Calculated properties

| Crystal | Space group | System | Method | Remark | Result |
|---|---|---|---|---|---|
| Si2CN4 (silicon carbodiimide nitride) | Aea2 | carbon-site titanium | r²SCAN with HSE06 band edges | this method missed its lab check on levels | zero-phonon transition energy for electron capture by the q = +1 defect 4.12 eV; relaxation energy for electron capture in charge state +1 1.05 eV; average phonon energy for electron capture in charge state +1 67 meV; classical barrier for nonradiative electron capture in the +1 charge state 2.25 eV; emission FWHM at 300 K for electron capture in charge state +1 0.67 eV |
| MgZnO2 | Pmc21 | Pt on Zn's site, an ordered alloy | DD-RSH-CAM | - | ZPL energy for hole capture by the 0 charge state 3.52 eV; lattice reorganization energy λ (h⁺ capture, initial q = 0) 1.64 eV; average phonon energy ⟨ħω⟩ for hole trapping at a defect of charge 0 44 meV; Huang–Rhys factor (lower bound) for hole capture in the 0 charge state 37.2; classical activation energy for non-radiative capture of a hole by the defect with charge 0 0.54 eV; photoluminescence peak energy for radiative recombination of a valence-band hole with the defect in charge state 0 1.88 eV |
| tetragonal BTO | P4mm | titanium-site iron | DD-RSH-CAM | the perfect host is probably unstable at 0 K; a charge may not be stable; this method missed its lab check on levels | zero-phonon transition energy for electron capture by the q = 0 defect 3.30 eV; relaxation energy for electron capture in charge state 0 1.12 eV; average phonon energy for electron capture in charge state 0 57 meV; lower bound on the Huang–Rhys factor S for electron capture in charge state 0 19.8; classical barrier for nonradiative electron capture in the 0 charge state 1.05 eV; luminescence peak if a centre of charge 0 captures an electron radiatively 2.17 eV |
| Ga3AlP4 | P-43m | W on Ga's site, an ordered alloy | r²SCAN with HSE06 band edges | - | ZPL energy for hole capture by the 0 charge state 1.17 eV; lattice reorganization energy λ (h⁺ capture, initial q = 0) 0.08 eV; free-to-bound emission linewidth at 300 K (hole capture in charge state 0) 0.15 eV |
| CdI2-type hafnium disulphide | - | gold interstitial defect | DFT-HSE06 | a lower state may be missing; a charge may not be stable; this method missed its lab check on levels | zero-phonon transition energy for electron capture by the q = +2 defect 1.41 eV; relaxation energy for electron capture in charge state +2 0.41 eV; average phonon energy for electron capture in charge state +2 31 meV; classical barrier for nonradiative electron capture in the +2 charge state 0.62 eV; luminescence peak if a centre of charge +2 captures an electron radiatively 1.00 eV; emission FWHM at 300 K for electron capture in charge state +2 0.36 eV |
| InAlP2 | P-4m2 | Si on P's site | r²SCAN with HSE06 band edges | this method missed its lab check on levels | zero-phonon transition energy for electron capture by the q = 0 defect 1.56 eV; relaxation energy for electron capture in charge state 0 0.24 eV; average phonon energy for electron capture in charge state 0 33 meV; lower bound on the Huang–Rhys factor S for electron capture in charge state 0 7.2; classical barrier for nonradiative electron capture in the 0 charge state 1.83 eV; emission FWHM at 300 K for electron capture in charge state 0 0.28 eV |
| alpha-gallium(III) oxide | R-3c | oxygen-site sulfur | DFT-HSE06 | a charge may not be stable | zero-phonon transition energy for electron capture by the q = +5 defect 3.20 eV; relaxation energy for electron capture in charge state +5 1.25 eV; average phonon energy for electron capture in charge state +5 76 meV; classical barrier for nonradiative electron capture in the +5 charge state 0.76 eV; luminescence peak if a centre of charge +5 captures an electron radiatively 1.95 eV; emission FWHM at 300 K for electron capture in charge state +5 0.76 eV |